DFT results

CoNi7 [Fm-3m, No. 225] by r2SCAN → crystallographic density D_x 9.23 g/cc, energy above the convex hull of competing phases 11 meV/atom, cohesive energy 4.66 eV per atom, N(E_F) 1.00 per eV per atom
Li3BaSn2 [C2/m] by r2SCAN → crystallographic density D_x 4.38 g/cc, energy above the convex hull of competing phases 45 meV/atom, cohesive energy 2.74 eV per atom, N(E_F) 0.29 per eV per atom
YMg4Pd [Pmma, No. 51] by r2SCAN → crystallographic density D_x 3.61 g/cc, energy above the convex hull of competing phases 19 meV/atom, cohesive energy 2.86 eV per atom, N(E_F) 0.52 per eV per atom
MgHg12 [Im-3, No. 204] by r2SCAN → crystallographic density D_x 12.47 g/cc, cohesive energy 0.57 eV per atom, N(E_F) 0.35 per eV per atom
Bi2O2(SO3) [Aem2, No. 39] by r2SCAN → crystallographic density D_x 6.96 g/cc, energy above the convex hull of competing phases 72 meV/atom, cohesive energy 4.05 eV per atom
Sr7In3N2 [Cmmm, No. 65] by r2SCAN → crystallographic density D_x 4.55 g/cc, energy above the convex hull of competing phases 19 meV/atom, cohesive energy 3.08 eV per atom, N(E_F) 0.50 per eV per atom
Pr2Pt4Al3 [Cmce, No. 64] by r2SCAN → crystallographic density D_x 11.23 g/cc, energy above the convex hull of competing phases 35 meV/atom, N(E_F) 0.48 per eV per atom
BiCrO3 [C2/c] by r2SCAN → crystallographic density D_x 8.66 g/cc, energy above the convex hull of competing phases 23 meV/atom, cohesive energy 4.69 eV per atom; vs observed: density 8.715 g/cm³ (perovskite, from unit-cell volume)
Y6C2N [C2/m, No. 12] by r2SCAN → crystallographic density D_x 4.71 g/cc, energy above the convex hull of competing phases 21 meV/atom, cohesive energy 5.66 eV per atom, N(E_F) 0.54 per eV per atom
CeZrSb [I4/mmm] by r2SCAN → crystallographic density D_x 7.09 g/cc, energy above the convex hull of competing phases 48 meV/atom, cohesive energy 4.96 eV per atom, N(E_F) 0.83 per eV per atom
Sr2AuSb [Fm-3m, No. 225] by r2SCAN → crystallographic density D_x 6.69 g/cc, cohesive energy 3.46 eV per atom
Hf3OsCu2 [P-3m1, No. 164] by r2SCAN → crystallographic density D_x 13.98 g/cc, energy above the convex hull of competing phases 15 meV/atom, cohesive energy 6.19 eV per atom, N(E_F) 0.65 per eV per atom
RbAlO2 [Fd-3m] by r2SCAN → crystallographic density D_x 3.71 g/cc, energy above the convex hull of competing phases 20 meV/atom
Hf2Ti2C3 [R-3m, No. 166] by r2SCAN → crystallographic density D_x 8.93 g/cc, energy above the convex hull of competing phases 78 meV/atom, cohesive energy 7.32 eV per atom, N(E_F) 0.53 per eV per atom
(H3O)2TiF6 [P41212, No. 92] by r2SCAN+rVV10 → crystallographic density D_x 2.36 g/cc, energy above the convex hull of competing phases 1 meV/atom, cohesive energy 4.12 eV per atom
CdIn2GeN4 [Pmn21, No. 31] by r2SCAN+rVV10 → crystallographic density D_x 6.86 g/cc, energy above the convex hull of competing phases -3 meV/atom, cohesive energy 3.88 eV per atom
La2SnTe [C2/c, No. 15] by r2SCAN → crystallographic density D_x 6.13 g/cc, energy above the convex hull of competing phases 4 meV/atom, cohesive energy 4.78 eV per atom, N(E_F) 0.15 per eV per atom
Pd4ZnAl3 [R-3m, No. 166] by r2SCAN → crystallographic density D_x 8.40 g/cc, energy above the convex hull of competing phases 21 meV/atom, cohesive energy 4.40 eV per atom, N(E_F) 0.33 per eV per atom
NiTi2O5 [Cmcm, No. 63] by r2SCAN+U → crystallographic density D_x 4.29 g/cc, energy above the convex hull of competing phases 34 meV/atom
Mn5Ni8Sn3 [Pm-3m, No. 221] by r2SCAN → crystallographic density D_x 8.54 g/cc, energy above the convex hull of competing phases 33 meV/atom, cohesive energy 4.18 eV per atom, N(E_F) 0.67 per eV per atom
Sc5TiN6 [C2/m] by r2SCAN → crystallographic density D_x 4.50 g/cc, energy above the convex hull of competing phases -3 meV/atom, cohesive energy 6.61 eV per atom, N(E_F) 0.14 per eV per atom
ZrWO4 [P2/c, No. 13] by r2SCAN → crystallographic density D_x 7.80 g/cc, energy above the convex hull of competing phases 213 meV/atom, cohesive energy 6.88 eV per atom
Ca6HfS8 [Fm-3m] by r2SCAN → crystallographic density D_x 3.11 g/cc, energy above the convex hull of competing phases -8 meV/atom, cohesive energy 5.17 eV per atom
LiSrSb [Pnma, No. 62] by r2SCAN+rVV10 → crystallographic density D_x 4.41 g/cc, energy above the convex hull of competing phases -86 meV/atom, cohesive energy 3.26 eV per atom
CuFeO3 [Pnma, No. 62] by r2SCAN+U → crystallographic density D_x 4.88 g/cc, energy above the convex hull of competing phases 175 meV/atom
InGaSe3 [P61, No. 169] by r2SCAN → crystallographic density D_x 5.12 g/cc, energy above the convex hull of competing phases -12 meV/atom, cohesive energy 3.27 eV per atom
Ti3Mo [Cmcm] by r2SCAN → crystallographic density D_x 6.05 g/cc, energy above the convex hull of competing phases 54 meV/atom, cohesive energy 4.93 eV per atom, N(E_F) 1.24 per eV per atom
Sc2PdAl [Fm-3m, No. 225] by r2SCAN → crystallographic density D_x 4.90 g/cc, energy above the convex hull of competing phases 63 meV/atom, N(E_F) 0.59 per eV per atom
TaNbC2 [R-3m, No. 166] by r2SCAN → crystallographic density D_x 11.06 g/cc, energy above the convex hull of competing phases 18 meV/atom, cohesive energy 8.07 eV per atom, N(E_F) 0.33 per eV per atom
V9O17 [P-1, No. 2] by r2SCAN+U → crystallographic density D_x 4.65 g/cc, energy above the convex hull of competing phases 3 meV/atom
Gd2Co3Ga9 [Cmcm, No. 63] by r2SCAN → crystallographic density D_x 8.53 g/cc, energy above the convex hull of competing phases 1 meV/atom, cohesive energy 3.85 eV per atom, N(E_F) 0.35 per eV per atom
BaAuSn [Imm2, No. 44] by r2SCAN → crystallographic density D_x 8.54 g/cc, cohesive energy 3.71 eV per atom, N(E_F) 0.272 per eV per atom